DFT results

formula & symmetry & system & functional & remark & electron effective mass m* [m0] \\
\hline
orthorhombic GeO₄Ti & Pmmm, #47 & [100] axis strained uniaxially by +2% & PW91 & - & 0.43 \\
trigonal N₂PbSi & P3m1, #156 & - & PBE+D3(BJ) & doubtful & 0.59 \\
trigonal ordered Sn₀.₅Si₄.₅C & P3, #143 & - & DFT (PBE) & - & 0.30 \\
ScInN2 & P4/mmm & +0.5% uniaxial strain along [110] & LAK & - & 0.14 \\
trigonal B₂K₃Nb₃O₁₂ & P31m, #157 & (0001) plane strained biaxially by +0.8% & DFT (PBEsol) & - & 0.57 \\
InAuS3 & C2/c & +2.4% biaxial strain in the (100) plane, other dimensions held & DFT (PBE) & - & 0.79 \\
orthorhombic Al₂Ga₃P₂Sb₃ & Imm2, #44 & - & DFT (PBE) & - & 0.08 \\
ordered InSe₀.₅S₀.₅ & - & two-dimensional crystal, in-plane uniaxial ε = +4%, ⊥ shortest lattice translation & DFT (PBEsol) & - & 0.20 \\
rhombohedral CdGeMgO₆Sn & R3, #146 & [11̄00] axis strained uniaxially by +2% & RPBE & - & 0.24 \\
rhombohedral CdO₃Sn & - & [0001] axis strained uniaxially by +2.4% & DFT (LDA) & - & 0.15 \\
monoclinic NiP₂ & - & (100) plane strained biaxially by -0.8% & DFT (LDA) & doubtful: the gap is so narrow that the bands may be inverted & 0.08 \\
rhombohedral HfO₆Pb₂Ti & R3m, #160 & - & DFT (PBEsol) & - & 1.14 \\
monoclinic Pb₂Se₄Si & P2₁/c, #14 & (001) plane strained biaxially by +0.75% & DFT (PBEsol) & - & 0.42 \\
monoclinic GaIn₂P₃ & Cm, #8 & - & DFT (PBEsol) & - & 0.07 \\
cubic O₆Pb₂SnZr & Fm3̄m, #225 & - & DFT (r2SCAN) & - & 0.30 \\
orthorhombic AsB₃Sb₂ & Imm2, #44 & (001) in-plane biaxial strain of +1.5%, no out-of-plane cell relaxation & TASK & - & 0.28 \\
Mo₂S₅Se₃W₂ & - & two-dimensional crystal, in-plane uniaxial ε = +2.4%, ⊥ shortest lattice translation & DFT (PBEsol) & - & 0.40 \\
GeSc2Se2Te2 & I-4m2 & - & DFT (PBE) & - & 0.48 \\
orthorhombic Ba₂O₆ScTa & Pmm2, #25 & - & LAK & - & 0.76 \\
vacancy-ordered double perovskite Cl₆Cs₂Sn & - & - & TPSS & - & 0.77 \\
cubic CsI₃Sr & Pm3̄m, #221 & - & DFT (PBEsol) & - & 0.33 \\
monoclinic Hg₃S₂Se & C2, #5 & - & PBE+D3 & - & 0.66 \\
tetragonal NaNbO₂S & P4/mmm, #123 & at a pressure of 5 GPa & SCAN & doubtful & 0.27 \\
tetragonal GaInLa₂O₆ & P4/mmm, #123 & - & DFT (PBE) & - & 0.70 \\
tetragonal Cu₈O₃S & P4̄2m, #111 & +2% axial strain along [110] at fixed cross-section & DFT (PBEsol) & - & 0.48 \\
perovskite KZnF3 & Pm-3m & -1.5% uniaxial strain along [001] & DFT (PBE) & - & 0.44 \\
AlSe & - & sheet, -0.75% uniaxial strain along a shortest lattice vector & DFT (PBEsol) & - & 0.34 \\
cubic BiK₃ & Fm3̄m, #225 & at a pressure of 2 GPa & DFT (PBE) & - & 0.08 \\
orthorhombic ordered Ga₀.₂Al₀.₈P & Imm2, #44 & [010] axis strained uniaxially by +0.5% & DFT (LDA) & doubtful & 0.32 \\
MgCu2SiSe4 & Pmn21 & -4.5% uniaxial strain along [100], other dimensions held & DFT (PBEsol) & - & 0.13 \\
trigonal AlGa₃In₂P₆ & P3m1, #156 & - & DFT (PBE) & - & 0.10 \\
PbCdSSe & R3m & +3% biaxial strain in the (0001) plane & rev-vdW-DF2 & doubtful & 0.15 \\